{"formula": "tungsten molybdenum selenide (W3MoSe8)", "sg": "No. 187", "case": "+1.2% equibiaxial strain in (0001)", "xc": "r2SCAN+rVV10", "atomic volume [Å^3/atom]": 21}
{"formula": "GeSbTe3", "sg": "No. 148", "xc": "optB88-vdW", "formation energy from the elements [eV atom⁻¹]": -0.1}